Calculated properties

formula & symmetry & case & method & remark & result \\
\hline
AlN(10-10) + 6.5 Cl/nm² (adsorbed on the bare surface) & - & reaction 1/2 Cl2(g) → Cl(surface), 0.93 nm² supercell & r²SCAN+rVV10 & not checked against measurements; a rebuilt layer, which a real surface needn't reach & cumulative average reaction energy up to this coverage, starting from zero -2.35 eV; mean reaction energy between 4.3 nm⁻² and this coverage -2.82 eV \\
monoclinic HfO2 & P21/c & Cd on Hf's site, net spin 1 μB at charge -1 and 0 μB at charge -2 & r2SCAN & one charge is never the lowest (negative U); the host also self-traps holes; such energies were too low in their lab check & vertical excitation energy from the VBM to the defect level, initial charge state -1 1.35 eV \\